First-principles data

crystal & system & functional & remark & result \\
\hline
amorphous Ga-Zn-O with Ga:Zn = 1:2 & O atom (bonded to 4 Zn; 3.53 Å from the defect) at an O vacancy (charge 0; the missing O was bonded to 1 Ga and 2 Zn; nearest metals Ga at 1.5 Å, Zn at 1.6 Å, Zn at 2.0 Å, Ga at 3.1 Å and Zn at 3.6 Å) & DFT (r2SCAN) & not checked against measurements; a learned potential made the glass; with the core hole its sign may differ & initial-state O 1s binding-energy shift (relative to its element's mean in the defect-free film) -0.08 eV; initial-state O 1s binding-energy shift (relative to the same atom without the defect) 0.12 eV \\
cyclo[CH(SiCl)CHCHCHCH]* dissociation to (Cp)* and SiCl* over Si-terminated C49 TiSi2(021) (indexed with a < c < b) & - & rev-vdW-DF2 & this method missed its lab check & activation barrier from the adsorbed reactant 0.65 eV \\
gas-phase reaction SiMe3(NHSiMe3) + HF → SiMe2F(NHSiMe3) + CH4 & - & PBE0-D3(BJ) & - & magnitude of the transition state's imaginary frequency 832 cm-1; F-H distance in the transition state (breaking bond) 1.233 Å; Si-C distance in the transition state (breaking bond) 2.167 Å; C-H distance in the transition state (forming bond) 1.293 Å; Si-F distance in the transition state (forming bond) 2.092 Å \\
reaction SnCl2(AsH3)(g) → SnCl(AsH3)(g) + Cl(g) & - & ωB97M-V//ωB97X-D3(BJ) & not checked against measurements & bond dissociation energy at 0 K 3.99 eV \\